bare, unpassivated (110) In0.5Ga0.5As, surface As atom (bonded to 2 Ga and In; 0.2 Å below the surface's top heavy atom; one of 3 alike) by r2SCAN on r2SCAN+rVV10 geometries (remark: the alloy is an ordered stand-in) => Bader charge of As (ground state) -0.63 e, Bader charge of As (with the core hole, counting its charge) -0.69 e
zinc-blende GaAs (space group F-43m), Zr on Ga's site, charge +1 by DFT-r2SCAN => Bader charge of As (mean over 4 atoms 2.6 Å from the defect's centre) -0.91 e, Bader charge of Ga (mean over 12 atoms 4.1 Å from the defect's centre) 0.67 e, Bader charge of As (one atom 4.7 Å from the defect's centre) -0.66 e
SiC (space group P63mc), As on Si's site at the single Shockley stacking fault (4,2) on (0001), 6H polytype, Zhdanov numbers counted towards the Si face, charge +1 by DFT-r2SCAN => Bader charge of As (on the site nearest the fault plane) 1.38 e, distance from As to its nearest atom (on the site nearest the fault plane) 1.926 Å, Bader charge of As (far from the fault) 1.41 e, distance from As to its nearest atom (far from the fault) 1.923 Å
bare (100)-oriented germanium surface with asymmetric dimers in a primitive (2×2) pattern, As atom (in AsH2; bonded to 2 H, and to Ge of the surface) of reacted AsH3 (split into AsH2 (on Ge) and H (on Ge)), coverage = 0.78/nm2 by r2SCAN on r2SCAN+rVV10 geometries (remark: other products may be lower) => Bader charge of As (ground state) 0.33 e, Bader charge of As (with the core hole, counting its charge) 0.19 e, adsorbate's gain of Bader electrons with the core hole (which overstates the charge transfer) 0.57
adsorbate-free Cu(111), As atom (bonded to 3 H, and to Cu of the surface) of intact adsorbed AsH3, coverage = 1.14/nm2 by r2SCAN on r2SCAN+rVV10 geometries => Bader charge of As (ground state) 0.75 e, Bader charge of As (with the core hole, counting its charge) 0.49 e, adsorbate's gain of Bader electrons with the core hole (which overstates the charge transfer) 0.68